First-principles data

We ran r²SCAN on an O atom (bonded to 1 In, 1 Ga and 1 Zn at 1.83 to 2.11 Å) (the lower in coupling of 2 such) in InGaZnO4 in a low-density amorphous state at 5.53 g/cm³ (pristine structure from quench run 4) (remark: such values missed their lab check; a learned potential made the glass) and found that its ¹⁷O quadrupole coupling C_Q (eQV_zz/h) is 4.35 MHz and its electric field gradient asymmetry parameter is 0.72. When iridium replacing silicon (Ir_Si) in low quartz (SiO2) (charge -3, spin 1, about C1 symmetry, nucleus: Si with 4 O at 1.56 to 1.65 Å, 3.36 Å from the atom with the most spin) is calculated with HSE06 (remark: the ground state is unsure), the Voronoi atomic spin population ρ is 0.011 electrons, the l = 0 projected spin population in the atom's PAW sphere is 0.001 electrons, the p-orbital spin population in the atom's PAW sphere is 0.004 electrons and the N_d↑ − N_d↓ in the atom's PAW sphere is 0.004 electrons. We ran HSE06 on r2SCAN geometries on a Zn atom (bonded to 4 O at 1.98 to 2.05 Å) in amorphous In-Zn oxide (In:Zn = 1:3) (defect-free, quenched sample 2) (remark: such values missed their lab check; a learned potential made the glass) and found that its ⁶⁷Zn C_Q is -14.3 MHz. We ran r2SCAN + T-matrix and Boltzmann transport on zinc replacing silicon (Zn_Si) in 3C-SiC (charge state -2, free-carrier scattering neglected) (remark: this method missed its lab check on dopants that give free carriers; the defect's scattering is probably a little low; may not be converged in the phonon mesh) and found that its 300 K lattice thermal conductivity at a defect density of 1E17 cm-3 is 503 W/mK, its κ_lat(300 K) at a defect concentration of 1×10¹⁸ cm⁻³ is 485 W/mK, its κ_lat(300 K) at a defect concentration of 1×10¹⁹ cm⁻³ is 406 W/mK, its lattice thermal conductivity at 300 K for a defect concentration of 1 × 10²⁰ cm⁻³ is 245 W/mK and its lattice thermal conductivity (LTC) with 1 × 10^21 defects/cm^3 at T = 300 K is 112 W/mK. We ran RPBE on interstitial H at the 1/2⟨111⟩ screw dislocation in Fe (Im-3m) (1/2⟨111⟩ dislocation, line along ⟨111⟩, one defect every 7.4 Å along the dislocation) and found that its nearest-neighbor distance of H in the bulk is 1.67 Å and its net charge on the hydrogen atom from Löwdin population analysis, in the bulk is -0.26 e. When the gas-phase oxygen transfer Ru(PhEt) + N2O → RuO(PhEt) + N2 (PhEt: ethylbenzene) is calculated with r2SCAN-D4//ωB97X-D3(BJ) (ωB97X-V for some structures) (remark: the same calculation in ωB97M-V missed its lab check on activation energies; a lower saddle may exist), the activation enthalpy at 298 K relative to the separated reactants on the singlet surface is -55.2 kJ/mol. We ran LAK ΔSCF on r2SCAN geometries on an added O atom (bonded to 1 Ti at 1.76 Å and 1 Zr at 2.00 Å with an angle of 135°; 1.8 Å into the monoclinic ZrO2(010) from the electrode's outer plane) at interstitial O (1.8 Å into the monoclinic ZrO2(010) from the electrode's outer plane) in a stack of monoclinic ZrO2(010) between TiN(001) electrodes with 5.5 more O per nm² (remark: atoms' shifts narrowly missed their lab check; one small model of the interface; includes a wider rearrangement of the stack; the oxide's binding energies are probably too high) and found that its O 1s XPS peak position in binding energy (E_F = 0, calibrated to one measured peak) is 529.34 eV. We ran RPBE//r2SCAN+rVV10 on the reaction Zr* + 4 F* + 3 SiI4(g) → Zr vacancy + ZrFI3(g) + 3 SiFI3(g) at a top Zr atom (originally bonded to 6 F) on (100) face of β-ZrF4 (surface area of 1.54 nm² per cell) (remark: r2SCAN+rVV10 missed its lab check on which materials etch) and found that its total reaction energy per atom removed is 0.27 eV. When the reaction W(C2H4)Cl4* → WCl4* + C2H4* on W(110) is calculated with harmonic transition-state theory on RPBE//rev-vdW-DF2, the log10 of the forward rate constant in s⁻¹ at 200 °C is 7.2, the log10 of the forward rate constant in s⁻¹ at 300 °C is 8.3, the log10 of the forward rate constant in s⁻¹ at 400 °C is 9.0 and the log10 of the reverse rate constant in s⁻¹ at 300 °C, per site at unit coverages is 4.4. We ran r2SCAN on r2SCAN+rVV10 geometries on an O atom (bonded to S) of intact adsorbed MeSO3H on clean TiN(100) surface (at a coverage of 0.86/nm²) (remark: at best metastable, as a reacted form is lower; the hole is probably overscreened in this small cell; a charge-transfer final state, so the main line may lie higher) and found that its O Bader charge (core-hole state, incl. hole charge) is -0.83 e and its Bader electrons gained by the adsorbate upon core-hole creation (overestimates the charge transfer) is 0.80. When the second transition state in the aqueous cleavage of the Zr-N bond of ZrF3-NHZr(OH)3 (a cluster model of the oxidised surface of a nitride of Zr) by HCl (3 further explicit waters, etchant at 1 mol/L, its parts already together, a path on which the metal first binds the new group; at this point: Zr-N breaks) is calculated with ωB97M-V/SMD//B3LYP-D4, the Zr–N(leaving group) Wiberg bond index is 0.05, the IAO-derived charge of the zirconium center is 1.82 e and the leaving-nitrogen IAO charge is -0.95 e. When an isolated pair of neutral F and Cr atoms (lowest electronic state found, relative to the separate atoms) is calculated with scalar-relativistic Hartree-Fock (remark: not checked against measurements), the V(r = 0.9 Å) is 51.87 eV, the V(r = 1 Å) is 33.11 eV, the V(r = 1.1 Å) is 20.01 eV, the V(r = 1.2 Å) is 10.79 eV, the V(r = 1.3 Å) is 4.663 eV and the V(r = 1.4 Å) is 0.811 eV.